Computed values

DFT (r2SCAN) run on amorphous In-Ga-Zn-O (In:Ga:Zn = 1:1:4), Zn atom (bonded to 4 O; 3.57 Å from the defect) at an O vacancy holding one H (charge +1; as H on metal; the missing O was bonded to 1 In and 2 Zn; nearest metals Zn at 1.7 Å, Zn at 1.7 Å, Zn at 2.8 Å, In at 3.0 Å and In at 3.3 Å) (remark: not checked against measurements; a learned potential made the glass; includes a lasting rearrangement of the glass; without the cell's charged background, about 0.2 eV higher per unit of positive charge; with the core hole its sign may differ) finished: initial-state Zn 1s core-level binding energy shift relative to the Zn average in the defect-free film = -0.69 eV, ΔE_B(Zn 1s, initial state) with respect to the same site in the defect-free cell = -0.22 eV
DFT (r2SCAN) run on TaAl3 (I4/mmm), (110) surface, D022 structure, 16.3 Å slab, relaxed in the 1×1 cell, cut between atomic planes 1.36 Å apart, with Al outermost on one side and Ta and Al on the other, on the side cut with Ta and Al outermost, for the outermost Al atom finished: outward displacement from the ideal bulk position = 0.09 Å, in-plane displacement from the bulk position = 0.00 Å, Bader effective charge Q = 0.38 e, minimum Al-Ta distance = 2.72 Å
HSE06 on r2SCAN geometries run on InAlP2 (P-4m2) with Si on 6.25% of the In sites (6.8×10²⁰ cm⁻³), ordered alloy, periodic array of neutral dopants, at the undoped r2SCAN lattice, no spin-orbit coupling (remark: not checked against measurements) finished: folding-corrected band slope dE/dk at the Fermi surface relative to the undoped band's = 0.98, unfolded-band spectral weight at k_F = 83 %, silicon admixture in the band at the Fermi energy = 7.2 %, Fermi-surface band character from the original atom on the dopant site, before substitution = 2.6 %
DFT (r2SCAN) run on amorphous Ga-Zn-O with Ga:Zn = 1:2, O atom (neighbours Ga at 1.91 Å (which has 3 O), Zn at 1.94 Å (4 O), Zn at 2.00 Å (4 O), Zn at 2.00 Å (3 O); 2.5 Å from the defect) at an O vacancy holding one H (charge +1; as H on metal; the missing O was bonded to 1 Ga and 3 Zn; nearest metals Ga at 1.7 Å, Zn at 2.2 Å, Zn at 2.3 Å, Zn at 2.6 Å and Zn at 3.4 Å) (remark: such values missed their lab check; a learned potential made the glass) finished: ¹⁷O quadrupolar coupling constant C_Q = -2.47 MHz, asymmetry parameter η of the electric field gradient tensor = 0.54
harmonic transition-state theory on r2SCAN+rVV10//rev-vdW-DF2 run on the reaction H2* → 2 H* on Al/Ni-terminated NiAl(110) precovered with 4.3 N(CH3)2 per nm², 0.94 nm² cell (remark: the same calculation in rev-vdW-DF2 missed its lab check on clean surfaces' barriers; the barrier may be far too high, as the path may not begin at the reactant's lowest pose; any barrier to entering the layer is left out) finished: log10 of the reactive sticking coefficient at 300 °C, neglecting site blocking by the layer = -1.6
DFT-PBEsol run on Ir (Fm-3m), interstitial O at the 1/2⟨110⟩ 60° dislocation, Burgers vector 1/2⟨110⟩, line along ⟨110⟩, glide plane (111), one defect per 8.1 Å of line finished: distance of the lowest-energy site from the dislocation core centre = 4.7 Å
B3LYP-D4/C-PCM run on the first intermediate in the aqueous cleavage of the Si-O bond of Si(OSiH3)3-OSiH3 (a cluster model of SiO2) by HF with HCl, 3 further explicit waters, etchant at 1 mol/L, its parts already together, associative path; at this point: adduct finished: Si–O distance to the leaving group = 1.775 Å, new-bond length d(Si–F) = 1.751 Å, bond angle between the newly attached and departing groups = 179 °
DFT (r2SCAN) run on amorphous In-Zn oxide (In:Zn = 1:3), O atom (bonded to 1 In and 3 Zn; 3.25 Å from the defect) at an O vacancy with one H 3.4 Å away (charge -1; as H on metal; the missing O was bonded to 4 Zn; the metals nearest to the vacant site are In at 1.8 Å, Zn at 1.9 Å, Zn at 1.9 Å, Zn at 2.7 Å and Zn at 3.1 Å) (remark: not checked against measurements; a learned potential made the glass; it may ionize in a larger cell; metals trap two of the electrons, and in HSE06 such forms are almost never as stable as charge +1; without the cell's charged background, about 0.2 eV higher per unit of positive charge; with the core hole its sign may differ) finished: initial-state O 1s core-level binding energy shift relative to the O average in the defect-free film = 0.52 eV, ΔE_B(O 1s, initial state) with respect to the same site in the defect-free cell = 0.10 eV
DFT (r2SCAN) run on ZnO (space group P6_3mc) doped with 5.9×10²⁰ cm⁻³ of B replacing 1.39% of the Zn atoms, neutral dopants in a periodic supercell, undoped r2SCAN lattice parameters, without SOC (remark: the same calculation in HSE06 missed its lab check) finished: Burstein–Moss shift ΔE_BM (undoped host, rigid bands, same electron concentration) = 0.956 eV, optical mass for the same number of electrons added to the frozen bands of the undoped host = 0.395 m_0, unscreened Drude plasma frequency of the pure host with equivalent rigid-band electron doping = 1.43 eV
DFT (r2SCAN) run on TaN (P-62m), ε-phase structure, in shear on (01-10) along [0001], other stresses relaxed (remark: not checked against measurements; approximate; only a few wavevectors were tested) finished: ideal strength (true stress, limited by elastic instability) = 28.8 GPa, shear strain (engineering) at the first loss of stability = 17.7 %
DFT (r2SCAN) run on amorphous In-Ga-Zn oxide (In:Ga:Zn = 5:1:3), In atom (bonded to 6 O at 2.13 to 2.49 Å), defect-free, quenched sample 5 (remark: such values missed their lab check, which had only other elements; a learned potential made the glass) finished: C_Q (e²qQ/h) of ¹¹⁵In = 140 MHz, asymmetry parameter η of the electric field gradient tensor = 0.17
PBE0-D3(BJ) run on the gas-phase reaction HfBr4 + NH3 → HfBr3(NH2) + HBr (remark: not checked against measurements) finished: reaction entropy ΔS_r (298 K, 1 bar) = 29 J/(mol K)
DFT (r2SCAN) run on amorphous In-Ga-O with In:Ga = 1:2, O atom (bonded to 2 In and 1 Ga; 3.11 Å from the defect) at interstitial H (charge -1; as H on metal; nearest metals Ga at 1.6 Å, Ga at 1.8 Å, Ga at 2.9 Å, Ga at 3.1 Å and In at 3.2 Å) (remark: not checked against measurements; a learned potential made the glass; usually not the lowest form at this charge; includes a lasting rearrangement of the glass; without the cell's charged background, about 0.2 eV higher per unit of positive charge; with the core hole its sign may differ) finished: initial-state O 1s core-level binding energy shift relative to the O average in the defect-free film = -0.52 eV, ΔE_B(O 1s, initial state) with respect to the same site in the defect-free cell = -0.01 eV
BEEF-vdW on rev-vdW-DF2 geometries run on hydroxylated monoclinic ZrO2(-111), with 4.5 bridging OH per nm², ordered monolayer of the silanetriol C12H28O3Si (O-H* + R-Si(OH)3 → O-Si(OH)2R* + H2O, R = dodecyl) (remark: not checked against measurements; the silanes aren't cross-linked; a small difference, which magnifies errors; at one density or more, includes a rearrangement of the surface; at one density or more, protons moved, so the layer isn't quite the equation's product) finished: incremental reaction energy per added molecule (2.25 → 4.51 nm⁻², negative if exothermic) = -0.3 eV
r2SCAN+rVV10 run on solid LaF3 (P-3c1), etch reaction LaF3(s) + 2 Hdmae(g) → LaF(dmae)2(g) + 2 HF(g) (dmae = 2-dimethylaminoethoxide) finished: overall reaction energy per atom removed = 4.84 eV
r2SCAN ΔSCF on r2SCAN+rVV10 geometries run on pristine Cu(100), O atom (bonded to H and C) of intact adsorbed acetic acid, θ = 0.99 nm⁻² finished: O 1s binding energy (referenced to the Fermi level, calibrated to one measured line) = 533.68 eV
RPBE on rescaled rev-vdW-DF2 geometries run on substitutional Ir at the Al site 2.1 Å below the Al/Co-terminated CoAl(110) surface (remark: the same calculation in rev-vdW-DF2 missed its lab check on pure metals; magnetic, but relaxed without spin) finished: energy to replace one aluminum atom with iridium using the elemental solids as reservoirs = 1.82 eV, solute segregation energy (zero at the corresponding site 4.1 Å deep, negative where this site is more stable) = -0.34 eV
HSE06-D3(BJ)//r2SCAN+rVV10 run on bare rutile TiO2(110), reaction Ti* + SnCl4(g) → [1 Sn in Ti's place]* + TiCl4(g) at a top Ti atom (originally bonded to 5 O), 1.15 nm² cell (remark: not checked against measurements; sensitive to the slab's thickness) finished: ΔE_rxn of the conversion = 1.37 eV
harmonic transition-state theory on optB88-vdW//rev-vdW-DF2 run on reaction Mo(CH2CHCH2)Cp(CO)2* → Mo(CH2CHCH2)Cp(CO)* + CO* on Mo(321) precovered with 1.8 CH2CHCH2 per nm², A = 1.67 nm² (remark: the same calculation in rev-vdW-DF2 missed its lab check on clean surfaces' barriers; the layer rearranges into a higher form than its reference, and a lower one may exist; an adsorbate's ring lies on the surface, and has nearly left its metal; the search may have missed a lower arrangement of the layer; may be too fast, as any rise to the separated fragments isn't counted) finished: decadic logarithm of the forward rate coefficient in s⁻¹ at 200 °C = 8.9, decadic logarithm of the forward rate coefficient in s⁻¹ at 300 °C = 9.7, decadic logarithm of the forward rate coefficient in s⁻¹ at 400 °C = 10.2
optB86b-vdW run on a parallel bilayer of CdI2-type ZnCl2 midway between AbC AbC and AbC BcA stacking, sites lettered from the bottom, anions in capitals (remark: not checked against measurements) finished: stacking energy relative to AbC AbC = 10.51 meV per unit cell, perpendicular distance between facing atomic planes of neighbouring layers = 3.159 Å
HSE06+rVV10 on r2SCAN+rVV10 geometries run on isolated Re atom on substrate-free 1H-WS2 single layer with two side-by-side through-thickness S divacancies (remark: not checked against measurements; a trap on the path costs more to leave; leaving the opening costs more) finished: barrier to cross the sheet from its landing position = 1.54 eV
r2SCAN ΔSCF on r2SCAN+rVV10 geometries run on hydroxyl-terminated beta-Ga2O3 (010) surface carrying 5.8 OH/nm² at terminal sites and 5.8 OH/nm² at bridging sites, Ga atom (in C2H6GaO; bonded to O and C, and to 2 O of the surface) of the adsorbed product of the step O-GaEt2* + H2O → O-GaEt(OH)* + C2H6 (earlier: GaEt3 binds at O-H and loses Et as C2H6), θ = 0.73 nm⁻² (remark: its lab check passed, but had no case like this; the product may have lower forms) finished: ΔE_B(Ga 2p3/2) relative to the substrate line = 0.36 eV, initial-state contribution to the Ga 2p3/2 core-level shift relative to the substrate peak = 0.36 eV, final-state contribution to the Ga 2p3/2 core-level shift relative to the substrate peak = 0.00 eV
CCSD(T)//ωB97X-D3(BJ) run on ligand redistribution WH(O)2Cl(g) + AlH3(g) → WH2(O)2(g) + AlH2Cl(g) (remark: not checked against measurements; its basis overbinds saddles with such heavy atoms, so the barrier is probably too low) finished: singlet TS enthalpy at 298 K with respect to the isolated reactants (step 2 of 2) = -117.7 kJ/mol
r2SCAN+rVV10 run on slab model of the tetragonal HfO2 (110) surface (P42/nmc, free-standing, 6 cation layers), indexed using lattice parameters 3.6, 3.6 and 5.2 Å, applied biaxial strain of -3%, nothing adsorbed (remark: not checked against measurements; it may have no barrier to the lower form; only metastable) finished: ΔE above the lowest-energy configuration found for the same film = 166 meV per cation